Crystal & Case & Functional & Remark & Result \\
\hline
InGaZnO$_4$ (amorphous) & Ga atom (bonded to 5 O and 1 H; to 5 O without the defect; 1.90 Å from the defect) at an O vacancy holding one H (charge -1; as H on metal; the missing O was bonded to 1 In, 1 Ga and 1 Zn; nearest metals In at 1.6 Å, Ga at 1.7 Å, Zn at 2.5 Å, Zn at 2.7 Å and Ga at 3.7 Å) & LAK on r2SCAN geometries & such values missed their lab check; a learned potential made the glass; metals trap two of the electrons, and in HSE06 such forms are almost never as stable as charge +1 & ⁷¹Ga quadrupole coupling constant (C_Q) -11.9 MHz \\
amorphous SiO$_2$ surface bearing 4.1 OH groups per nm² & H2 adsorbed on a full inhibitor layer of methanesulfonic acid (bound by MeSO3H + OH* → CH3SO3* + H2O; 3.4 per nm²), 1.45 nm² of surface per supercell & ωB97M-V//r2SCAN+rVV10 & r2SCAN+rVV10 missed its lab check on layers' densities and losses; one patch of a glass that a learned potential made; the slab has a lower form & non-dissociative adsorption energy (negative if bound) -0.12 eV \\